DFT results

HSE06 run on Cs3Y3Zn3BiSe8 (space group Cmcm), pair in the far arrangement (remark: doubtful: it includes the strain energy of another functional's geometry) finished: pair binding energy (negative = bound) = -0.487 eV
WC run on Al4GaB7P12 (space group P3m1), pair in the far arrangement (remark: doubtful: it includes the strain energy of another functional's geometry) finished: pair binding energy (negative = bound) = -0.708 eV
BEEF-vdW run on Sr6Au9Ag3Al10Cd2 (space group P2), two dopants in close proximity (remark: doubtful: it includes the strain energy of another functional's geometry) finished: pair binding energy (negative = bound) = 0.018 eV
r2SCAN+D3(BJ) run on As14Be2Te19 (space group P1), two dopants in close proximity (remark: doubtful: the cells may differ in a second way, such as a distortion that only some of them made, so their differences needn't come from the stated change) finished: pair binding energy (negative = bound) = -2.152 eV
HSE12 run on Nb7AlB6 (space group C2), middle pair (remark: doubtful: it includes the strain energy of another functional's geometry) finished: pair binding energy (negative = bound) = -0.642 eV
HISS run on Ca3Ta3WN7Cl (space group R3m), pair in the far arrangement (remark: doubtful: it includes the strain energy of another functional's geometry) finished: pair binding energy (negative = bound) = -0.307 eV
r2SCAN run on Mn2ZnGa9 (space group P1), middle pair (remark: doubtful) finished: pair binding energy (negative = bound) = 0.022 eV
PBEsol run on Mg7BeC16 (space group Immm), middle pair finished: pair binding energy (negative = bound) = -0.264 eV
r2SCAN run on W9Tl2Si16 (space group C2), middle pair (remark: doubtful) finished: pair binding energy (negative = bound) = -0.495 eV
r2SCAN run on ScTa5Nb10C8 (space group Cm), far pair (remark: doubtful) finished: pair binding energy (negative = bound) = 0.061 eV
PET-MAD-S 1.6 (machine-learned potential) run on Mg4Ag4Zn7Ga (space group Immm), middle pair finished: pair binding energy (negative = bound) = -0.015 eV
PBEsol run on Sr3Ca5LuAs6 (space group C2/m), two dopants in close proximity (remark: doubtful) finished: pair binding energy (negative = bound) = -0.118 eV
HSE06 run on Cd6Hg12Zn3Te19I2 (space group P1), pair in the far arrangement (remark: doubtful: it includes the strain energy of another functional's geometry) finished: pair binding energy (negative = bound) = -0.182 eV
MACE-MPA-0 (machine-learned potential) run on Ta4PdIr11 (space group Ama2), pair in the far arrangement finished: pair binding energy (negative = bound) = -0.052 eV
PBEsol run on Y4IrSi7 (space group Cmmm), two dopants in close proximity (remark: doubtful) finished: pair binding energy (negative = bound) = 2.889 eV
MACE-MPA-0 (machine-learned potential) run on Fe8Al5ZnGe2 (space group I4mm), intermediate pair finished: pair binding energy (negative = bound) = -0.144 eV